Formula & Symmetry & System & Theory & Remark & Result \\
\hline
*OSiO → *SiO + *O on Al3Ti(110) (Al-terminated) & - & - & harmonic transition-state theory on RPBE//rev-vdW-DF2 & - & log10 of the site-normalized backward rate constant in s⁻¹ at unit coverages, 300 °C 9.4 \\
bond-switching model of amorphous SiO2 at normal density & - & one H2 molecule, at one cell's bottleneck, centred 2.37 Å from the nearest atom of the undisturbed glass, closest contact H to O 2.23 Å, at the transition state & r2SCAN+rVV10 & the glass is a bond-switching model; what the saddle joins is unconfirmed & harmonic vibrational frequency of the guest's highest mode with the glass atoms frozen 4430 cm^-1; rigid-host harmonic frequency ω of guest mode 2 (in descending order of frequency) 590 cm^-1; 3rd highest harmonic frequency from the guest-only partial Hessian 470 cm^-1; harmonic vibrational frequency of the guest's 4th highest mode with the glass atoms frozen 420 cm^-1; harmonic vibrational frequency of the guest's 5th highest mode with the glass atoms frozen 230 cm^-1 \\
molecular O2 at an interstitial site in a-Ga-Zn-O (Ga:Zn atomic ratio 1:5) & - & at a site beside a void where it rests at charge 0 as a triplet O2 molecule, with O bonded to no metal, and O bonded to Zn at 2.47 Å, Fermi level at the conduction band minimum, against O2 gas & HISS & a learned potential made the glass; not checked against measurements, and a related check on crystals missed; without dispersion; one site in one model & charged-state formation energy (q = 0) 1.18 eV; charged-state formation energy (q = -1) -0.25 eV \\
gas-phase reaction Ca(Me-amd)2 → Ca(Me-amd) + Me-amd & - & Me-amd: N,N'-dimethylacetamidinato & a collision-limit estimate on PBE0-D3(BJ) & not checked against measurements & log10 of an upper bound on the high-pressure rate constant in s⁻¹ at 200 °C -24.5; log10 of an upper bound on the high-pressure rate constant in s⁻¹ at 300 °C -16.7; log10 of an upper bound on the high-pressure rate constant in s⁻¹ at 400 °C -11.2 \\
dissociation of adsorbed Mo(cyclo[C(CHCH3)CHCHCHCHCH]) into Mo* and cyclo[C(CHCH3)CHCHCHCHCH]* on Mo(321) & - & - & optB88-vdW//rev-vdW-DF2 & the same calculation in rev-vdW-DF2 missed its lab check; no saddle, as the path falls straight to the products & top of the proposed energy profile, referenced to the adsorbed reactant 0.29 eV \\
monoclinic (P21/c) HfO2 with Ca on 3.12% of the cation sites and compensating vacancies on 1.56% of the O sites & - & clamped to the polar phase's (111) plane at -1% biaxial strain, in its own lowest orientation, one quasi-random Hf31CaO63 cell & LDA & not checked against measurements; the monoclinic phase is strongly distorted & energy above the polar Pca2_1 film 44.3 meV per formula unit \\
the fcc Rh(111) / 7 atomic planes of hcp Ti(0001) / fcc Rh(111) junction & - & listed from the bottom up, matched at 16:13:16 surface cells, strained by up to 1%, each crystal's close-packed rows turned from the last one's by 14° then 14°, the two leads twinned & PBEsol & the same calculation in r2SCAN missed its lab check; an idealized interface & Ti/upper Rh interface work of adhesion 5.71 J/m^2 \\
cubic elemental tantalum & Im-3m & single vacancy (V_{Ta}) & PBEsol & this method missed its lab check & defect relaxation volume -7.8 Å^3; strain derivative of the formation energy under tensile biaxial strain in the (110) plane 97 meV/%; slope of defect formation energy vs. axial tensile strain, uniaxial stress in the [100] direction 27 meV/% \\
h-BN & P63/mmc & vacancy of B next to interstitial H, at the measured lattice, charge 0, Cs symmetry, atom: the defect's H, with 1 N as neighbours & r2SCAN & - & H...N separation to the closest acceptor toward which the N-H bond is directed 1.94 angstrom; donor–acceptor distance d(N···N) for the closest acceptor faced by N–H 2.74 angstrom; θ(N-H...N) to the closest acceptor in front of the N-H bond 133 ° \\
Hf0.5Zr0.5O2 + 12.5 at.% La + 12.5 at.% Nb (cation basis), orthorhombic Pbca, antipolar & - & stress-free, one quasi-random Hf12Zr12La4Nb4O64 cell & r2SCAN+rVV10 & not checked against measurements & E − E_Pca2_1 -4.5 meV per formula unit \\
the gas-phase ion-pair formation e⁻ + RuO4 → RuO3⁺ + O⁻ + e⁻ & - & - & B2GP-PLYP-D3(BJ)//ωB97X-D3(BJ) & not checked against measurements; the double hybrid and the other functionals disagree; spin-contaminated & 0 K thermochemical threshold energy 15.98 eV \\
rhombohedral IGZO & R3m & Pt replacing Zn (Pt_{Zn}), ordered model, charge +2, 2 unpaired electrons, no free-carrier scattering, 1e20 defects/cm³, averaged over directions & PBEsol (partly with r2SCAN force constants) + T-matrix and Boltzmann transport & the same calculation in r2SCAN missed its lab check on dopants that give free carriers; leaves out scattering by the defect's spin or reorientation; the real, disordered material conducts heat much less well & phonon thermal conductivity at 300 K with the defect's mass mismatch but unchanged force constants 17.8 W m-1 K-1 \\